DFT results

- thallium aluminum sulfide (Tl3AlS3) (space group P2_1/c, no. 14): r2SCAN+rVV10 energy of formation -0.76 eV per atom
- scandium iron ruthenium silicide (Sc2FeRu5Si2) (space group P4/mbm, no. 127): DFT (r2SCAN) energy of formation -0.59 eV per atom
- ScHfS3 (space group P21/m): DFT (r2SCAN) energy of formation -1.93 eV per atom
- NaSb(SO4)2 (space group C2/m): DFT (r2SCAN) energy of formation -1.53 eV per atom